orthorhombic AlAuTe$_{2}$ (space group Pccm, #49) | HSE06 + spin-orbit coupling | intrinsic electron or hole concentration at 900 K 5.6e+15 cm^-3
Mg14CdZnO16 (space group P4/mmm) | r2SCAN meta-GGA | highest polar LO phonon frequency 709 cm⁻¹
tetragonal Y$_{3}$C$_{4}$ (space group P4/mnc, #128), at 300 K | r2SCAN meta-GGA | cutoff frequency for 50% of the phonon heat transport in 100 nm grains 75 cm⁻¹ | cutoff frequency for 90% of the phonon heat transport in 100 nm grains 188 cm⁻¹
tetragonal AlAgGeO$_{4}$ (space group I$\bar{4}$, #82), electron transport | r2SCAN + spin-orbit coupling | thermoelectric power at 900 K and a carrier density of 1e+18 cm⁻³ -521 μV K⁻¹ | thermoelectric power at 900 K and a carrier density of 1e+19 cm⁻³ -325 μV K⁻¹ | thermoelectric power at 900 K and a carrier density of 1e+20 cm⁻³ -146 μV K⁻¹
Zn2GeSiAs4 (space group I-42m) | r2SCAN meta-GGA | rms vibrational amplitude of zinc along a single axis at T = 298 K 0.102 angstrom | rms vibrational amplitude of germanium along a single axis at T = 298 K 0.086 angstrom | rms vibrational amplitude of silicon along a single axis at T = 298 K 0.085 angstrom | rms vibrational amplitude of arsenic along a single axis at T = 298 K 0.086 angstrom
tetragonal SnHgTl$_{2}$Se$_{4}$ (space group I$\bar{4}$2m, #121) | r2SCAN+rVV10 | ΔH$_{f}$ -0.44 eV per atom
chalcopyrite CuBSe$_{2}$ (space group I$\bar{4}$2d, #122) | r2SCAN meta-GGA (remark: signs depend on the cell's orientation) | piezoelectric strain constant d14 -0.5 pC/N | piezoelectric strain constant d36 -3.3 pC/N
orthorhombic neodymium scandate (space group Pnma, #62), at 600 K | r2SCAN meta-GGA | cubic anharmonic force as a percentage of the harmonic force at classical thermal displacements 20 | four-phonon share of heat-carrying phonon scattering in per cent 16 | wave-like tunneling share of κ$_{L}$ in percent 22
triclinic IrFeSrO$_{5}$ (space group P$\bar{1}$, #2) | r2SCAN+U | average on-site IFC (Sr) 114 N/m | average on-site IFC (Fe) 315 N/m | average on-site IFC (Ir) 628 N/m | average on-site IFC (O) 210 N/m
Cu2ZrTeS2 (space group C2/m) | r2SCAN + spin-orbit coupling (remark: The undoped crystal's own electrons and holes change the coefficient by 10 μV/K or more up to 10¹⁹ per cm³ at 600 K and up to 10¹⁹ at 900 K, and the second set's often at heavier doping and lower temperature too. Those values hang on the gap, and on giving electrons and holes the same relaxation time. r2SCAN usually makes a gap too narrow. HSE06 gives these bands a gap of 0.65 eV) | Seebeck coefficient S (undoped, DOS scattering, 300 K) 344 μV K⁻¹ | Seebeck coefficient S (undoped, DOS scattering, 600 K) 235 μV K⁻¹ | Seebeck coefficient S (undoped, DOS scattering, 900 K) 191 μV K⁻¹
monoclinic MgV$_{2}$O$_{10}$P$_{2}$ (space group P2$_{1}$/c, #14) | HSE06 hybrid DFT | ε$_{∞}$ 3.37 | refractive index 1.84 | double refraction 0.181 | sub-gap reflectivity R 0.087 | high-frequency polarizability α$_{∞}$ 18.0 Å³ per formula unit
aluminogermanate sodalite Al$_{3}$Na$_{4}$Ge$_{3}$O$_{12}$Cl | r2SCAN meta-GGA | Na phonon band center 184 cm⁻¹ | Al phonon band center 488 cm⁻¹ | Ge phonon band center 306 cm⁻¹ | O phonon band center 486 cm⁻¹ | Cl phonon band center 125 cm⁻¹